Calculated properties

rhombohedral CaLa₂VO₆ (R-3) / r2SCAN+U / bandgap pressure coefficient α_P 2.5 meV/GPa / calculated dE_g/d ln V -0.34 eV / calculated volume deformation potential of the minimum direct band gap -0.75 eV / volume dependence of the magnetic moment, ∂ln m/∂ln V 0.28 / bulk modulus B 137 GPa
orthorhombic Dy₃Ru₄Si₁₂ (Cmce) / DFT (r2SCAN) / Dy 5d partial density of states at the Fermi level per eV per Dy atom 0.30 / Ru 4d partial density of states at the Fermi level per eV per Ru atom 0.30 / Si 3p partial density of states at the Fermi level per eV per Si atom 0.11
hexagonal Gd₃WO₆(BO₃) (P6₃) / DFT (r2SCAN) / net spin moment 0.5 μB/atom
triclinic Yb₂SiO₄(CO₃) (P-1) / hybrid DFT (HSE06) / calculated bandgap energy 4.3 eV
triclinic C₁₁H₁₂OS₂ (P-1) / r2SCAN+rVV10 / hole effective mass at 27 degrees from the crystallographic a direction 5.4 m₀ / m*_h (9° off [1−10]) 7.6 m₀ / hole effective mass at 19° from the c axis 27 m₀
NASICON sodium dizirconium tris(phosphate) / DFT (r2SCAN) / electron band mass 9.20 m₀
hexagonal Sc₆NbTe₂ (P-62m) / DFT (r2SCAN) / CIELAB lightness L* 78 / CIELAB red-green coordinate a* -1 / b* coordinate in CIELAB colour space 10 / CIELAB chroma C* 10
trigonal Ba₃Pd₉SbP₂ (P-3m1) / DFT (r2SCAN) / real part of the dielectric function at 633 nm 3.8 / imaginary part of the dielectric constant at a wavelength of 633 nm 8.7
trigonal Cs₃Na₂PuCl₉ (P-3m1) / r2SCAN+rVV10 / shortest Pu–Cl bond length 2.59 angstrom / shortest Na–Cl bond length 2.60 angstrom / shortest Cs–Cl bond length 3.44 angstrom
hexagonal CaRhO₃ (P6₃22) / hybrid DFT (HSE06) / maximum absolute local magnetic moment on Rh (atomic-sphere integration) 0.57 μB / maximum absolute local magnetic moment on O (atomic-sphere integration) 0.11 μB
trigonal Pd₃V₂S₈ (P-3m1) / r2SCAN+rVV10 / modulus of rigidity 10.0 GPa / E-modulus 25.9 GPa / Poisson ratio 0.29 / volumetric mass density 3.91 g/cm3 / bulk modulus B 20.5 GPa / A_U 0.40
tetragonal La₂Pt₄Ge₃P (P-4m2) / DFT (r2SCAN) / mean atoms-in-molecules (AIM) charge on La 1.66 e / mean atoms-in-molecules (AIM) charge on Pt -0.98 e / mean atoms-in-molecules (AIM) charge on Ge 0.28 e / mean atoms-in-molecules (AIM) charge on P -0.24 e